{"formula": "bare Si(100) slab with p(2×2) dimer buckling", "case": "Si atom (bonded to 2 H and 2 N, and to Si of the surface) of intact adsorbed SiH2(NEt2)2, areal coverage of 0.42 per square nanometer", "xc": "r2SCAN+rVV10", "remark": "partly dissociated, with a bond stretched by over 18%; at best metastable, as a reacted form is lower", "minimum bond distance r_min(Si–H) [Å]": 1.48, "longest Si–H bond length [Å]": 1.50, "minimum bond distance r_min(Si–N) [Å]": 2.08, "longest Si–N bond length [Å]": 2.15, "distance from Si to the surface Si atom it is bonded to [Å]": 2.38, "height h above the top non-H atom of the adsorbate-free slab [Å]": 1.6}